Computed values

crystal  case  theory  remark  result
amorphous Si3N4 with surface densities of 4.3 NH2 and 4.3 NH per nm²  reaction Mo(CO)6 → MoC6O6(NH2)* (in which the surface's Si-N bond parts, with what it took from the surface in brackets) at a full inhibitor layer of butanoic acid (bound by nPrCOOH + NH2* → C4H7O2* + NH3; 4.3 per nm²), surface cell area 1.16 nm²  rev-vdW-DF2//r²SCAN+rVV10  not checked against measurements; its edge-sharing tetrahedra may be unusually reactive; one patch of a glass that a learned potential made; the slab has a lower form  E(adsorbed products) − E(separated reactants) 0.88 eV
NiF2 adsorbed on Ni/Si-terminated NiSi(010) (axes b < a < c)  -  r²SCAN+rVV10//rev-vdW-DF2  the same calculation in rev-vdW-DF2 missed its lab check on binding energies; some starts fell apart, so it may be short-lived  adsorption Gibbs free energy ΔG_ads(T, p) at T = 200 °C and p = 10 Pa, harmonic approximation -1.89 eV; adsorption Gibbs free energy ΔG_ads(T, p) at T = 300 °C and p = 10 Pa, harmonic approximation -1.64 eV; adsorption Gibbs free energy ΔG_ads(T, p) at T = 400 °C and p = 10 Pa, harmonic approximation -1.38 eV
a-HfO2 slab with 6.7 surface OH per nm²  reaction O-H* + HfCp(NMe2)3 → O-Hf(C5H5)(NMe2)2* + HNMe2 (HfCp(NMe2)3 = (cyclopentadienyl)tris(dimethylamido)hafnium) at a full inhibitor layer of methanesulfonic acid (bound by MeSO3H + OH* → CH3SO3* + H2O; 4.2 per nm²), in-plane cell area 1.19 nm², pressure of the gas 10 Pa  transition-state theory on HSE06-D3(BJ)//r²SCAN+rVV10  not checked against measurements; a higher saddle may lie on the way; a product has no bond to the surface, and might desorb; a surface atom is drawn up, over an unknown barrier; an unconfirmed saddle; one patch of a glass that a learned potential made; with estimated vibrations  log10 of the net turnover frequency in s⁻¹ at 150 °C, neglecting competing reactions -30.2; log10 of the net turnover frequency in s⁻¹ at 250 °C, neglecting competing reactions -25.8; log10 of the net turnover frequency in s⁻¹ at 350 °C, neglecting competing reactions -22.8
gas-phase reaction between WO2Cl2 and NH3 yielding the addition product W(NH2O)(OH)Cl2  -  r²SCAN-D4 on a saddle from the learned potential OrbMol-v2  not checked against measurements; DFT didn't confirm this saddle; strong spin-orbit coupling is left out  zero-point-exclusive TS energy relative to the reactants at infinite separation (S = 0 path, elementary step 1 of 2) 404.8 kJ/mol
a-InGaZnO4 cooled at a rate of 270 × 10¹² K/s  Zn atom (bonded to 4 O at 1.93 to 2.07 Å), defect-free, melt-quenched sample 1  HSE06 on r²SCAN geometries  such values missed their lab check; a learned potential made the glass  ⁶⁷Zn quadrupolar coupling constant C_Q 21.2 MHz
bare silicon (100) with p(2×2) dimer buckling  recoil ejection of Si from the surface, kick 25° from the outward normal at a random open azimuth to the Si atom, which has 3 Si-Si bonds to the surface and is outermost, 1.18 nm² cell at 0 K  DFT-r2SCAN  this method missed its lab check on differences between elements' cohesive energies  single-point removal energy of neutral Si with no geometry optimization 6.34 eV
Pd monomer on Ta(110)  -  transition-state theory on RPBE with r²SCAN+rVV10's prefactor  the same calculation in r2SCAN+rVV10 missed its lab check on barriers  per-path rate constant for hopping in the lowest-barrier direction at 25 °C 12000 s⁻¹; per-path rate constant for hopping in the lowest-barrier direction at 100 °C 490000 s⁻¹; per-path rate constant for hopping in the lowest-barrier direction at 250 °C 3.5e+07 s⁻¹; per-path rate constant for hopping in the lowest-barrier direction at 400 °C 3.8e+08 s⁻¹
clean tungsten (110) surface  reaction Mo(CO)6 → Mo(CO)5* + CO* at a full inhibitor layer of 1,3-dimethylimidazol-2-ylidene (bound by IMe → C5H7N2* + ½ H2; 3.4 per nm²), in-plane cell area 1.48 nm², pressure of the gas 10 Pa  transition-state theory on r²SCAN+rVV10  not checked against measurements; from a constrained structure, not a true saddle; other bonds change too; the top may be a constrained point on the way into the layer; with estimated vibrations  Arrhenius activation energy referenced to the adsorbed state at 250 °C 0.15 eV; log10 of the attempt frequency for reaction from the adsorbed state in s⁻¹ at 250 °C 12.1; log10 of the first-order rate constant for reaction of the adsorbed species, in s⁻¹, at 250 °C 10.6; log10 of the reverse rate constant in s⁻¹ at 250 °C -10.9; log10 of the reaction probability per surface collision at 250 °C -1.7